First-principles data

Crystal	Symmetry	Method	Remark	Highest optical phonon frequency at Γ [1/cm]
Rb2PtCl4	P4/mmm, No. 123	GGA-PBEsol	without LO-TO splitting	332
SnSiO4	P-6m2, No. 187	MACE-MPA-0 (machine-learned potential)	without LO-TO splitting	1125